crystal & symmetry & case & theory & result & measured \\
\hline
TaW4Nb & Cmm2 & - & MACE-MPA-0 (machine-learned potential) & lowest zone-centre optic mode frequency (negative when imaginary) 52.95 cm-1 & - \\
orthorhombic ZnSiN2 & Pna21, no. 33 & (001) in-plane biaxial strain of +0.5% & DFT-PBEsol & lowest zone-centre optic mode frequency (negative when imaginary) 140.3 cm-1; mean high-frequency relative permittivity 5.211; zero-frequency electronic refractive index (directional average) 2.283 & ZnSiN2 (Pna21): refractive index = 2.18 (film, at 676.4 nm, in the basal plane, TM guided mode, assumed to be n_y) \\
tetragonal CdZrNi2 & P4/mmm, no. 123 & - & DFT-r2SCAN & lowest zone-centre optic mode frequency (negative when imaginary) 101.0 cm-1; ρph(300 K) in the ab plane 27.44 μΩ cm; phonon contribution to the c-axis resistivity at 300 K 32.68 μΩ cm; λe-ph 0.649; electron mean free path λ (300 K) 4.182 nm & - \\
hexagonal Ti5In & P-62m, no. 189 & - & SevenNet-l3i5 (machine-learned potential) & lowest zone-centre optic mode frequency (negative when imaginary) 61.10 cm-1 & - \\